formula; space group; theory; result
C3H4LiN7O; P-1; r2SCAN+rVV10; "average Bader charge of Li 0.90 e; average Bader charge of C 1.21 e; average Bader charge of O -1.35 e; average Bader charge of N -0.70 e; average Bader charge of H 0.42 e"
MnPt12Ti3; P4/mmm, no. 123; DFT-r2SCAN; "DOS at the Fermi level (SOC included) 0.51 per eV per atom; cohesion energy calculated with SO coupling 5.75 eV atom⁻¹"